Compound & Symmetry & Case & Functional & Remark & Result \\
\hline
ordered Hg$_{0.5}$Mg$_{0.5}$Se$_{0.5}$Te$_{0.5}$ & #123 & - & DFT (PBEsol) & - & density of electronic states g(E) within roughly 0.2 eV on either side of the Fermi level 0.259 states/eV per atom; mean magnitude of the group velocity on the Fermi surface 7.553 10⁵ m/s \\
IrO$_{2}$ & #136 & ε_[001] = +2%, uniaxial & SCAN & - & density of electronic states g(E) within roughly 0.2 eV on either side of the Fermi level 0.472 states/eV per atom; E(ε) − E(0) 7.155 meV per atom; uniaxial stress (tension positive) 11.10 GPa \\
WRuO$_{5}$ & #38 & +2.25% biaxial strain parallel to (010) & DFT (PBEsol) & - & density of electronic states g(E) within roughly 0.2 eV on either side of the Fermi level 0.304 states/eV per atom; E(ε) − E(0) 19.74 meV per atom; mean biaxial stress (tension positive) 10.82 GPa \\
Al$_{2}$NiPt & #4 & - & DFT (PBEsol) & doubtful & density of electronic states g(E) within roughly 0.2 eV on either side of the Fermi level 0.222 states/eV per atom \\
simple cubic Si & - & 10 GPa & LAK & - & density of electronic states g(E) within roughly 0.2 eV on either side of the Fermi level 0.359 states/eV per atom; mean magnitude of the group velocity on the Fermi surface 13.82 10⁵ m/s \\
Cr$_{2}$OTeI$_{2}$ & #25 & - & DFT (PBEsol) & - & density of electronic states g(E) within roughly 0.2 eV on either side of the Fermi level 0.542 states/eV per atom; spin polarisation near the Fermi level 88.20 %; highest spin moment of any atom 3.795 μ_B \\
FeMnBa$_{2}$O$_{6}$ & #123 & ε_[100] = -1.6%, uniaxial & DFT (PBEsol) & - & density of electronic states g(E) within roughly 0.2 eV on either side of the Fermi level 0.346 states/eV per atom; spin polarisation near the Fermi level 58.15 %; E(ε) − E(0) 2.064 meV per atom; uniaxial stress (tension positive) -3.327 GPa \\
PtHfSe$_{2}$Te$_{2}$ & #10 & 1 GPa & r2SCAN+rVV10 & - & density of electronic states g(E) within roughly 0.2 eV on either side of the Fermi level 0.180 states/eV per atom \\
NbWTe4 & P-6m2 & +3% uniaxial strain along [1-100] & DFT (PBE) & - & density of electronic states g(E) within roughly 0.2 eV on either side of the Fermi level 0.551 states/eV per atom \\
MnV$_{3}$NbTa & #160 & - & DFT (PBEsol) & - & density of electronic states g(E) within roughly 0.2 eV on either side of the Fermi level 0.494 states/eV per atom \\
BSi$_{2}$N & #25 & - & PBE+D3 & - & density of electronic states g(E) within roughly 0.2 eV on either side of the Fermi level 0.179 states/eV per atom; mean magnitude of the group velocity on the Fermi surface 8.086 10⁵ m/s \\
Na2ZrWS4 & P-6m2 & +1.5% biaxial strain in the (11-20) plane & DFT (PBEsol) & - & density of electronic states g(E) within roughly 0.2 eV on either side of the Fermi level 0.701 states/eV per atom \\
Nb3Mo3Al2 & R32 & - & DFT (PBE) & - & density of electronic states g(E) within roughly 0.2 eV on either side of the Fermi level 0.943 states/eV per atom \\
rock-salt CdTe & Fm-3m & -1.5% biaxial strain in the (001) plane & r2SCAN meta-GGA & - & density of electronic states g(E) within roughly 0.2 eV on either side of the Fermi level 0.331 states/eV per atom; mean magnitude of the group velocity on the Fermi surface 5.201 10⁵ m/s; E(ε) − E(0) 4.447 meV per atom; mean biaxial stress (tension positive) -1.612 GPa \\
SnZnCu$_{2}$O$_{4}$ & #164 & - & DFT-LDA & - & density of electronic states g(E) within roughly 0.2 eV on either side of the Fermi level 0.556 states/eV per atom \\
SrFeCO2 & P4/mmm & -0.75% uniaxial strain along [001] & r2SCAN+rVV10 & - & density of electronic states g(E) within roughly 0.2 eV on either side of the Fermi level 0.225 states/eV per atom; spin polarisation near the Fermi level 15.64 %; highest spin moment of any atom 2.841 μ_B \\
Zr$_{2}$CN & #166 & +3% biaxial strain parallel to (0001) & WC & - & density of electronic states g(E) within roughly 0.2 eV on either side of the Fermi level 0.269 states/eV per atom; mean magnitude of the group velocity on the Fermi surface 7.698 10⁵ m/s \\
Ni$_{3}$CoGeSi$_{3}$ & #6 & 6 GPa & r2SCAN+rVV10 & - & density of electronic states g(E) within roughly 0.2 eV on either side of the Fermi level 0.247 states/eV per atom \\
PdCo$_{3}$Si$_{4}$ & #146 & - & DFT-LDA & - & density of electronic states g(E) within roughly 0.2 eV on either side of the Fermi level 0.409 states/eV per atom \\
Zr & #72 & - & r2SCAN meta-GGA & - & density of electronic states g(E) within roughly 0.2 eV on either side of the Fermi level 1.008 states/eV per atom; energy relative to the body-centred cubic (bcc) structure -111.6 meV per atom \\
beta-Pd$_{3}$Mg & #221 & - & AM05 & - & density of electronic states g(E) within roughly 0.2 eV on either side of the Fermi level 0.908 states/eV per atom \\
AuNaH$_{2}$O$_{2}$ & #6 & 12 GPa & SCAN & doubtful: the cell's symmetry or starting geometry may have kept it from a lower structure & density of electronic states g(E) within roughly 0.2 eV on either side of the Fermi level 0.082 states/eV per atom \\
Ti$_{3}$TaSi$_{4}$ & #47 & 3 GPa & r2SCAN meta-GGA & - & density of electronic states g(E) within roughly 0.2 eV on either side of the Fermi level 0.532 states/eV per atom \\
SbAlAs$_{2}$ & #156 & in the unit cell of GaAlAs$_{2}$ & DFT (PBEsol) & - & density of electronic states g(E) within roughly 0.2 eV on either side of the Fermi level 0.329 states/eV per atom; mean magnitude of the group velocity on the Fermi surface 7.319 10⁵ m/s \\